Computed values

With HSE06 on r²SCAN+rVV10 geometries, we obtain for Cr-doped tetragonal (P42/nmc) Hf0.5Zr0.5O2 with Cr on 12.5% of cation sites and compensating vacancies on 3.12% of O sites (zero pressure, one Hf14Zr14Cr4O62 SQS) (remark: the same calculation in r2SCAN+rVV10 missed its lab check; the tetragonal cell is distorted, and is tetragonal only on average) an energy relative to the polar Pca21 phase of 18.3 meV per formula unit.